1. Ga-Zn-O in the amorphous phase (Ga:Zn at. ratio 2:1), Ga atom (bonded to 4 O; to 5 O without the defect; 2.42 Å from the defect) at an O vacancy (charge 0; the missing O was bonded to 2 Ga and 1 Zn; nearest metals Zn at 1.6 Å, Ga at 1.7 Å, Ga at 2.4 Å, Ga at 3.1 Å and Ga at 3.2 Å): DFT (r2SCAN) (remark: such values missed their lab check; a learned potential made the glass) gallium-71 quadrupolar coupling C_Q 6.4 MHz, quadrupole asymmetry parameter η 0.78
2. amorphous Ga-Zn oxide (Ga:Zn = 5:1), Ga atom (bonded to 5 O; 3.99 Å from the defect) at an O vacancy holding one H (charge -1; as H on metal; the missing O was bonded to 2 Ga and 1 Zn; nearest metals Ga at 1.6 Å, Ga at 1.6 Å, Zn at 2.3 Å, Ga at 2.9 Å and Ga at 3.1 Å): HSE06 on r²SCAN geometries (remark: such values missed their lab check; a learned potential made the glass; metals trap two of the electrons) gallium-71 quadrupolar coupling C_Q -9.3 MHz